pyrite-type RuTe₂, H interstitial (Hᵢ), in the growth that favours it most
functional: r2SCAN with HSE06 band edges
E_form at the VBM (q = +1): 0.28 eV
E_form at the VBM (q = 0): 1.01 eV